First-principles data

Task: estimate the r2SCAN result for YMg4Zn2 (space group P42/mnm).
Answer: ε2^inter(3 eV) 11 and ε2^inter(5 eV) 3.6

Q: What does HSE06 give for KCeMnWO6 (space group R3m, rhombohedral)?
A: The calculated smallest valence-to-conduction band separation at the same k-point is 2.96 eV.

Q: What does HSE06 give for CuFeSe2 (space group P-42m)?
A: The calculated electronic band gap is 1.3 eV.

Q: What does r2SCAN give for Li2PaF7 (space group C2/c)?
A: The convex hull distance ΔE_hull is 10 meV atom⁻¹, the cohesive energy Ec is 5.26 eV/atom, the density is 5.32 g/cc and the formation enthalpy with spin-orbit coupling is -3.708 eV/atom.

Q: What does r2SCAN+rVV10 give for Na3Np2SbTe6 (space group C2/m)?
A: The E_form is -1.1 eV/atom.

Task: estimate the r2SCAN result for Zr3NbRh2 (space group P4/mmm).
Answer: intraband plasma frequency 4.29 eV, r.m.s. Fermi speed 4.36 ×10⁵ m/s, ρλ 12.2 ×10⁻¹⁶ Ω m², lowest plasma frequency ωp 2.83 eV, highest plasma frequency ωp in any direction 4.86 eV and ρ × λ (best axis) 9.54 ×10⁻¹⁶ Ω m²

Q: What does r2SCAN+U give for NiPtTaO6 (space group P42nm, tetragonal)?
A: The bulk modulus B0 is 205 GPa.

Q: What does r2SCAN+rVV10 give for La6Sn2TeSe3 (space group C2/m, monoclinic)?
A: The V/N is 32 A^3/atom.

Q: What does r2SCAN+rVV10 give for La4Ni3Bi8 (space group P-4m2, tetragonal)?
A: The centroid of the occupied Bi 6s PDOS (EF = 0) is -10.83 eV, the 6p-projected electron count per Bi site in the occupied bands is 3.4 and the centroid of the occupied Bi 6p PDOS (EF = 0) is -2.49 eV.

Q: What does r2SCAN + spin-orbit coupling give for C18H18N2S2 (space group Cc, monoclinic)?
A: The electronic band gap at the r2SCAN+SOC level is 3.03 eV.

Q: What does r2SCAN+U+rVV10 give for cubic Cs2AgFeCl6?
A: The V/N is 26 A^3/atom.

Task: estimate the r2SCAN result for Sc5Hf3 (space group Pmm2, orthorhombic).
Answer: logarithmic volume derivative of the magnetic moment 0.36 and bulk modulus of elasticity 72.8 GPa

Task: estimate the r2SCAN+rVV10 result for (C3H5ON2)(NO3) (space group Cc, monoclinic).
Answer: bulk modulus B0 21 GPa

Task: estimate the HSE06 result for Zn2HfO4 (space group C2/m).
Answer: calculated electronic band gap 4.6 eV

Task: estimate the r2SCAN result for Ca3Al2Ge4 (space group C2/m, monoclinic).
Answer: E_form -0.6 eV/atom

Task: estimate the r2SCAN result for Y3IrSn (space group Cmcm).
Answer: average Bader volume per Y atom 18.1 Å³, average Bader volume per Ir atom 38.8 Å³ and average Bader volume per Sn atom 42.4 Å³